Calculated properties

formula, symmetry, system, theory, remark, result
bare β-Si3N4(0001), -, "reaction AlMe2(OiPr) → AlMe(OiPr)* + Me* (dissociative adsorption), 1.50 nm² cell", rev-vdW-DF2//r2SCAN+rVV10, not checked against measurements, "E_ads of the unreacted molecule (negative = bound) -4.87 eV; energy of reaction, from isolated reactants to product -6.13 eV; reaction energy relative to the separated reactants, product at the best site found -6.24 eV"
pristine a-InGaZnO4 after adsorption of 12.0 H/nm², -, "reaction H(g) → H(surface), surface unit cell of 1.16 nm²", HSE06//r2SCAN+rVV10, "not checked against measurements; a rebuilt layer, which a real surface needn't reach; one patch of a glass that a learned potential made", mean energy of reaction for building up this coverage from zero -2.66 eV
amidinate ligand loss Al(Me-amd)(C2H5)2* → Al(C2H5)2* + Me-amd* on mixed Al/Rh-terminated RhAl(110), -, "Me-amd: N,N'-dimethylacetamidinate", RPBE//rev-vdW-DF2, "only an estimate, as no saddle converged", "transition-state level on the energy profile, with the gas-phase reactant as zero 0.49 eV"
an extra K atom in amorphous SiOCN with 11% H, -, "charge +1, mean over cells", RPA on r2SCAN's orbitals, not checked against measurements; the glass is a bond-switching model; from 1 of 3 cells, change from r2SCAN in the barrier to migrate 10 Å from the lowest site 0.04 eV
amorphous Ga-Zn oxide (Ga:Zn = 5:1), -, "O atom (bonded to 3 Ga at 1.84 to 1.88 Å), defect-free, quenched sample 2", LAK on r2SCAN geometries, such values missed their lab check; a learned potential made the glass, C_Q(¹⁷O) 4.73 MHz
4H-SiC, -, "N_i–As_Si center, 4H polytype, charge 0, on the Si site with 4 C at 1.89 to 1.90 Å, atom: N with 1 C at 1.42 Å and 3 Si at 1.65 to 2.02 Å, part of the defect", HSE06 ΔSCF on r2SCAN geometries, such values missed their lab check, N 1s binding energy minus that of nitrogen substituting for carbon in charge state +1 -2.59 eV
adsorbate-free Ru(0001), -, "band of the up-and-down vibration of H bonded to three Ru (one mode per cell) at the reacting site after the step H2O → OH* + H* (H2O dissociates at a bond to H), 1.0 nm² supercell", PBEsol, such values missed their lab check in r2SCAN+rVV10; the product may have lower forms, band position (harmonic approximation) 1144 cm^-1
amorphous In-Ga-Zn oxide (In:Ga:Zn = 2:2:1), -, "O atom (bonded to 2 In and 1 Ga; 3.69 Å from the defect) at interstitial H (charge +1; as a hydroxyl; nearest metals Ga at 2.3 Å, Ga at 2.5 Å, Zn at 2.6 Å, In at 2.7 Å and Zn at 3.2 Å)", HSE06 on r2SCAN geometries, such values missed their lab check; a learned potential made the glass, C_Q(¹⁷O) 3.05 MHz
"Sn(NMe2)4 adsorbed on bare Si0.5Ge0.5(100), with buckled dimers (p(2×2))", -, 0.82 intact molecules per nm², r2SCAN+rVV10, "this method missed its lab check; one random arrangement of the alloy; at best metastable, as a reacted form is lower in r2SCAN+rVV10", "adsorption energy, defined as E(adsorbate/surface) − E(surface) − E(free adsorbate) -1.95 eV"
the aqueous cleavage of the Si-O bond of Si(OH)3-OGe(OH)3 (a cluster model of SiGe's oxide) by water (helped by H3PO4), -, "3 further explicit waters, etchant at 1 mol/L, associative path", ωB97M-V/SMD//B3LYP-D4, this method missed its lab check; the change with temperature is unreliable, activation free energy at 80 °C (largest rise from the reactants or any earlier minimum) 88.3 kJ/mol; base-10 logarithm of the per-bond Eyring rate in s⁻¹ at 80 °C and an etchant concentration of 1 mol L⁻¹ -0.2; activation free energy at 160 °C (largest rise from the reactants or any earlier minimum) 108.0 kJ/mol; base-10 logarithm of the per-bond Eyring rate in s⁻¹ at 160 °C and an etchant concentration of 1 mol L⁻¹ -0.1
"amorphous multicomponent oxide with In, Ga and Zn cations in a mole ratio of 5:1:3", -, "In atom (bonded to 6 O; 3.74 Å from the defect) at an O vacancy (charge +2; the missing O was bonded to 4 In; nearest metals In at 2.1 Å, In at 2.4 Å, In at 2.5 Å, In at 2.6 Å and Zn at 3.7 Å)", LAK on r2SCAN geometries, "such values missed their lab check, which had only other elements; a learned potential made the glass", ¹¹⁵In quadrupolar coupling constant C_Q -72 MHz
gaseous GeH2(SMe2), -, name: (dimethyl sulfide)dihydridogermanium, ωB97X-D3(BJ), -, centre-to-ligand Ge–H distance 1.595 Å; Ge–S distance 2.425 Å; H–Ge–H interatomic angle 93 deg; minimum H-Ge-S angle 86 deg; maximum H–Ge–S valence angle 87 deg
"one Rh atom on a free-standing h-BN sheet, one layer thick, with a 21.8° grain boundary built from 5-7 dislocation cores with N-N bonds", -, -, RPBE on r2SCAN+rVV10 geometries, "not checked against measurements; the highest hop lies on one face, not in the crossing", "E_a for penetration of the sheet from above, from the landing site 1.26 eV; ΔE‡ for upward passage through the sheet, relative to the landing site on the lower face 2.00 eV"
gas-phase reaction AlBr3(SMe2) → AlBr3 + Me2S, -, -, a collision-limit estimate on ωB97M(2)//PBE0-D3(BJ), not checked against measurements, log10 of the upper limit to the high-pressure-limit rate constant (s⁻¹) at 200 °C 5.0; log10 of the upper limit to the high-pressure-limit rate constant (s⁻¹) at 300 °C 7.3; log10 of the upper limit to the high-pressure-limit rate constant (s⁻¹) at 400 °C 8.9
Si(100)-2×1 slab with the dangling bond of every dimer atom saturated by one H, -, "reaction Si-H* + GaEt3 → Si-GaEt2* + C2H6 (ligand exchange on a hydrogen-ended surface), 1.18 nm² surface cell", HSE06-D3(BJ)//r2SCAN+rVV10 with a ωB97M-V cluster correction, not checked against measurements, "binding energy of the reactant to the surface (negative if bound) -0.72 eV; energy of reaction ΔE_r (reactants and products both separated) -1.09 eV; energy change on going from infinitely separated reactants to surface-bound products, before any desorb -1.35 eV; desorption energy of the gas-phase product 0.26 eV"
reaction TiCpCl* → TiCl* + (Cp)* on N/Ti-terminated TiN(100), -, -, optB88-vdW//rev-vdW-DF2, the same calculation in rev-vdW-DF2 missed its lab check, reaction barrier measured from the adsorbed reactant 2.04 eV
gaseous InCl3(thf)⁻, -, "doublet, in loosely held pieces, anion of: trichloro(tetrahydrofuran)indium", ωB97X-D3(BJ), -, minimum internuclear distance r_min(In–Cl) 2.421 Å; In–O distance 5.338 Å
"amorphous multicomponent oxide with In, Ga and Zn cations in a mole ratio of 1:3:2", -, "O atom (neighbours Ga at 1.85 Å (which has 4 O), Ga at 1.86 Å (3 O), In at 2.15 Å (5 O); 3.1 Å from the defect) at an O vacancy holding one H (charge 0; as H on metal; the missing O was bonded to 3 Ga; nearest metals Ga at 1.7 Å, Ga at 2.0 Å, Ga at 2.1 Å, Ga at 3.4 Å and Ga at 3.6 Å)", LAK on r2SCAN geometries, a learned potential made the glass; this form is never the stable one in HSE06, l = 0 component of the spin population in the atom's PAW augmentation sphere 0.008 electrons; atomic p spin population (PAW sphere) 0.112 electrons
"amorphous multicomponent oxide with In, Ga and Zn cations in a mole ratio of 3:1:2", -, "O atom (bonded to 1 In, 1 Ga and 1 Zn at 1.85 to 2.08 Å) (the higher in coupling of 2 such), sample 6, generated by quenching, no defect introduced", r²SCAN, such values missed their lab check; a learned potential made the glass, C_Q(¹⁷O) 5.11 MHz; electric field gradient asymmetry parameter 0.73
amorphous SiO2 surface bearing 4.1 OH per square nanometer, -, "etch step (*O)2Si(OH)2 + H2O(g) + NH3(g) → (*O)Si(OH)3 + *OH + NH3(g) (H2O breaking the Si-O back bond, with NH3 as the proton's relay; once the site has reacted with 1 H2O), reacting Si initially has O nearest neighbors at 1.61, 1.63, 1.63 and 1.63 Å and loses its bond to the one at 1.63 Å, 1.45 nm² cell", r2SCAN+rVV10, "one patch of a glass that a learned potential made; one site of one small amorphous model; the surface is metastable, as it has a lower form", "outward dipole difference per cell, μ_final − μ_initial, between the surfaces after and before the step, with any gaseous product desorbed 0.01 e Å"
Si4O5N2 with an amorphous structure, -, "one CH4 molecule, most stable location in one simulation box, center-to-nearest-atom distance in undisturbed glass: 3.21 Å, shortest contact: H···O 2.49 Å", r2SCAN on r2SCAN+rVV10 geometries, not checked against measurements; a learned potential made the glass, incorporation energy relative to the isolated gas species (negative if bound) -0.04 eV
RuAl, Pm-3m, "Li diffusion via vacancies, Al sublattice, paired with V_Al, rich limits at the elemental references or the onset of spontaneous vacancy formation, other compounds not considered", optB86b-vdW on r2SCAN geometries, the same calculation in r2SCAN missed its lab check; a structure wasn't relaxed in its final electronic state; an upper bound; the vacancy wasn't relaxed in its final electronic state; diffusion in real samples may be far faster, Ru-rich activation energy for diffusion via equilibrium vacancies 5.26 eV; Al-rich activation energy for diffusion via equilibrium vacancies 6.52 eV
reaction Ir(chd)* + O* → Ir* + cyclo[CH(O)CHCH2CH2CHCH]* on Ir(111), -, "chd: 1,3-cyclohexadiene", rev-vdW-DF2, "the saddle is only one stage's, and another may be higher; a much lower path may exist; DFT didn't follow the whole path", "transition-state Ir–C bond length for the bond being broken 2.08 Å; forming C-O bond distance at the TS 2.00 Å; absolute value of the transition-state imaginary frequency, frozen slab 396 cm^-1; q_Bader(ads) at the TS -0.75 e; change in forward activation energy on including zero-point energy -0.08 eV"
polar orthorhombic (Pca21) ZrO2 with Y on 6.25% of the cation sites and compensating vacancies on 1.56% of the O sites, -, "ε_biax = -3%, (111) film, one Zr30Y2O63 SQS, monodomain, axes: 1 long, 3 along P (P = 0 in fluorite)", r²SCAN, not checked against measurements, "effective d33 of a film clamped by its substrate, along the film normal -7.07 pm/V"
surface reaction Sc(CH3CH(CH2)CH3)I2(ads) + H(ads) → ScI2(ads) + CH3CH(CH3)CH3(ads) on Al/Sc-terminated Al3Sc(111), -, -, harmonic transition-state theory on rev-vdW-DF2, "this method missed its lab check on barriers; the saddle is only one stage's, and another may be higher; DFT didn't follow the whole path", "log10 of the forward rate constant in site⁻¹ s⁻¹ at 200 °C and unit coverages 5.0; log10 of the forward rate constant in site⁻¹ s⁻¹ at 300 °C and unit coverages 6.5; log10 of the forward rate constant in site⁻¹ s⁻¹ at 400 °C and unit coverages 7.5; log10(k_rev/s⁻¹) at 300 °C, per site at unit coverages 7.3"
La2CCl, R-3m, at the r2SCAN equilibrium geometry, LAK, -, "ρ₀λ product along a (constant mean free path approximation) 15.8 ×10⁻¹⁶ Ω m²; (ρ₀λ)_c, constant mean free path 80.6 ×10⁻¹⁶ Ω m²; ρλ (constant λ, from direction-averaged σ) 21.6 ×10⁻¹⁶ Ω m²"
B on the Si site at the (101) twin boundary in C54 TiSi2, -, "1 solute atom per 0.80 nm², axes chosen with a < b < c", r²SCAN, not checked against measurements, "ΔE_seg for the lowest-energy segregation site, bulk TiSi2 substitutional reference (negative = attractive) -0.76 eV"
"vacancy-compensated La-doped Hf0.5Zr0.5O2 (monoclinic, P21/c) with 6.25% La on cation sites and 1.56% vacancies on O sites", -, "ε_xx = ε_yy = +3% referred to the polar phase's (111) plane, this phase's own lowest-energy orientation, one SQS realization, Hf15Zr15La2O63", r2SCAN+rVV10, not checked against measurements, calculated energy gap (counting any defect levels) 4.0 eV
amorphous BN with sp² bonding, -, "one Ar atom, static, min.-energy site, 1 cell, d(center–nearest atom) = 3.05 Å in pristine glass, min. contact d(Ar···B) = 3.09 Å", r2SCAN+rVV10, the glass is a bond-switching model, highest harmonic frequency from the guest-only partial Hessian 120 cm^-1; 2nd highest harmonic frequency from the guest-only partial Hessian 50 cm^-1; 3rd highest harmonic vibrational wavenumber of the guest in the rigid glass 40 cm^-1
bare W(110), -, "surface W atom (bonded to H and 10 W, and to C of the adsorbate; level with the adsorbate-free surface's top heavy atom; one of 2 alike) beside the adsorbed product of the step SiMe3* → SiMe2* + Me* (earlier: SiMe3(NMe2) dissociates at its bond to NMe2), coverage 0.88 per nm²", r2SCAN+rVV10, the product may have lower forms, W–H bond length 2.19 Å; length of the shortest tungsten–tungsten bond 2.68 Å; longest W–W bond 3.19 Å; tungsten–carbon bond distance to the adsorbate 2.44 Å
the reaction TiF4* + H* → TiF3* + HF* on Al-terminated Al3Ti(110), -, -, optB88-vdW//rev-vdW-DF2, this method puts whole depositions too far uphill, reaction energy with each species adsorbed separately 2.32 eV
Cl_S in free-standing monolayer 1T-ZrS2, -, -, r2SCAN+rVV10+SOC, "a shallow level, mostly set by the cell's size; depends on the cell's size; such values missed their lab check", trap level E_t − E_v (+/0) 1.29 eV; trap depth E_c − E_t (+/0) 0.20 eV; position of the +1/0 defect transition level relative to E_vac -5.47 eV